Computed values

crystal, symmetry, theory, remark, electron effective mass [m_e]
H1 I1 S1 Sr1, "P6₃mc, #186", DFT-r2SCAN, -, 0.63
Be4 Mg3 Se2 Te5, "R3m, #160", DFT-r2SCAN, -, 0.27
Ga6 N1 P5, "Pmm2, #25", v2-sregTM, -, 0.12
KAsS2, P-3m1, BEEF-vdW, -, 0.23
Cl2 F4 Pt1 Rb2, "I4/mmm, #139", r2SCAN-L, -, 0.74
ordered Cd₀.₅Zn₀.₅S₀.₇₅Se₀.₂₅, "R3m, #160", DFT (LDA), -, 0.12
ordered MgSe₀.₅Te₀.₅, "R-3m, #166", WC, -, 0.24
Bi3 Br1 O4, "P4/mmm, #123", BEEF-vdW, -, 0.28
HfZr2SeS5, Cm, r2SCAN+D3(BJ), doubtful, 0.65
Au1 Na1 S3, "C2/c, #15", DFT-PBEsol, -, 0.49
Cl3 P1 Sr3, "Pm-3m, #221", GLLB-SC, -, 0.51
Li1 Pd1 Sn1 Y1, "F-43m, #216", DFT-r2SCAN, -, 0.53
ordered In₀.₂₅Al₀.₇₅Sb₀.₂₅As₀.₇₅, "Pm, #6", DFT-HSE06, -, 0.12
Cd1 Cl8 Hg1 Pd1 Rb2, "Cm, #8", WC, doubtful, 2.50
Cs2K2ZnBi2, R-3m, DFT-r2SCAN, -, 0.23
ordered Mg₀.₃₇₅Cd₀.₁₂₅Zn₀.₅Te, "P3m1, #156", PBEsol+D3, -, 0.11
In3 N6 Sc2 Y1, "P3m1, #156", DFT-r2SCAN, -, 0.56
F3 Li2 Rb1, "Immm, #71", DFT-PBEsol, -, 0.56
Hf1 Hg1 I6, "R-3, #148", DFT-PBEsol, -, 1.11
Li4 Ra1 Sb2, "R-3m, #166", HSEsol, -, 0.33
AgBS2, I-42d, DFT-r2SCAN, -, 0.37
As1 F3 O4 Sn3, "R3, #146", DFT-r2SCAN, -, 1.08
YInGaAlP4, Pm, DFT-r2SCAN, doubtful, 0.20
Ba1 F6 Ni1, "R-3, #148", DFT-PBEsol, -, 2.99
Cu1 Ga1 Se4 Si1, "I-4, #82", TASK, -, 0.35
CsNa2P, R-3m, DFT-PBEsol, doubtful: the gap is so narrow that the bands may be inverted, 0.09
Ag1 Bi1 O1 Se1, "P4/nmm, #129", optB86b-vdW, -, 0.13
Ca2 La1 Se6 Ta1, "R-3, #148", optB86b-vdW, doubtful, 0.44
C1 Cd1 N2, "I-4m2, #119", DFT-PBEsol, -, 0.73
ordered Al₂Se₀.₅S₂.₅, "P1, #1", SOGGA, doubtful, 0.47
ordered BaHf₀.₅Zr₀.₅SiO₅, "P-1, #2", DFT-r2SCAN, doubtful, 1.71
Cs1 K1 S1, "R-3m, #166", DFT-PBEsol, -, 0.35